First-principles data

ordered GaTe0.5Se0.5 (space group P3m1) / DFT-LDA (remark: doubtful: it includes the strain energy of another functional's geometry) / ΔEf -0.41 eV atom⁻¹
pyrochlore Bi2Ru2O7, +0.5% biaxial strain in the (001) plane / PET-OMat-S+D3(BJ) (machine-learned potential) / strain energy Es 0.575 meV atom⁻¹ / average in-plane stress (tensile positive) 1.440 GPa
B4N3P (space group P-6m2) / MACE-MPA-0+D3(BJ) (machine-learned potential) / bulk modulus B0 160 GPa
NiCu3 (space group Pm-3m) / EAM (force field) / cell volume per atom 11.6 Å^3/atom
Ni3Ag (space group Fm-3m) / GGA-PBE / net spin moment 0.37 μB per atom
LiFeP (space group P4/nmm), +1.5% uniaxial strain along [001] / GGA-PBEsol (remark: without LO-TO splitting) / highest optical phonon frequency at Γ 423 cm^-1
ordered K0.5Li0.5Te (space group P6_3/mmc), at 3 GPa / GGA-PBEsol (remark: without LO-TO splitting) / highest optical phonon frequency at Γ 219 cm^-1
TiNbN2 (space group P4/mmm), +1% uniaxial strain along [110] / rev-vdW-DF2 / cell volume per atom 10.3 Å^3/atom
SnMoS4 (space group P-6m2), at 1.5 GPa / GLLB-SC / calculated min. direct gap 1.223 eV
InBAsSb (space group R3m) / GGA-PBEsol / average Fermi velocity 9.351 10⁵ m/s
AuLiGa (space group F-43m) / DFT-LDA / wavenumber of the lowest-lying optical phonon at the Brillouin zone centre (negative if imaginary) 158.8 cm^-1
bcc K / AM05 / bulk modulus B0 7 GPa; vs expt.: bulk modulus 3.1 GPa (isothermal, static compression)
ordered CdS0.5Se0.5 (space group P-4m2) / Stillinger-Weber (force field) / wavenumber of the lowest-lying optical phonon at the Brillouin zone centre (negative if imaginary) 118.1 cm^-1
K3NiVO4 (space group Cmcm) / PBE+U / a-axis lattice constant 6.239 Å / lattice parameter b 9.470 Å / lattice parameter c 10.82 Å
MnNbO4 (space group Cmmm) / GGA-PBEsol (remark: not the ground state) / wavenumber of the lowest-lying optical phonon at the Brillouin zone centre (negative if imaginary) 82.72 cm^-1
NbVCSi (space group P4/mmm), on the lattice of NbTaCSi / LDA (VWN) / DOS near EF (about ±0.2 eV) 0.728 states/eV per atom / average Fermi velocity 3.953 10⁵ m/s
In3GaP4 (space group P-43m), -3.6% uniaxial strain along [110], other dimensions held / GGA-PBEsol (remark: without LO-TO splitting) / highest optical phonon frequency at Γ 347 cm^-1
NaZnAs (space group P4/nmm), +2.25% biaxial strain in the (001) plane, other dimensions held / DFT-LDA (remark: without LO-TO splitting) / highest optical phonon frequency at Γ 238 cm^-1
ZrTa2W3C6 (space group Cm) / PET-OMat-S (machine-learned potential) / ΔEf -0.27 eV atom⁻¹
ScGe2BiO6 (space group Amm2) / GGA-PBEsol / cell volume per atom 14.4 Å^3/atom
TiSi3O8 (space group C2) / GGA-PBEsol / density 2.122 g/cc / mean NN distance 1.646 Å / lattice parameter b 7.587 Å / lattice parameter β (conventional cell) 90.03 ° / average Ti-site bond length (4 nearest neighbors) 1.803 Å
Gd2AuSn4 (space group P-4m2), on the lattice of Gd2AuBi4 / PW91 (remark: doubtful) / DOS near EF (about ±0.2 eV) 0.458 states/eV per atom / spin polarization ratio near the Fermi energy -2.97 %
hcp Sn / GFN1-xTB (tight binding) (remark: without LO-TO splitting) / highest optical phonon frequency at Γ 238 cm^-1; vs expt.: Sn (β-Sn, I41/amd): highest zone-centre phonon 132.5 cm⁻¹ (Γ5 mode, neutron scattering)
Hf2CoNiSi2 (space group R3m) / PET-OMat-S (machine-learned potential) / elastic stiffness c44 80.92 GPa / ν (Hill average) 0.290 / longitudinal sound speed in the polycrystalline material 5.237 km/s / aggregate shear-wave velocity VS 2.846 km/s / Debye temperature ΘD from the average sound velocity 374.7 K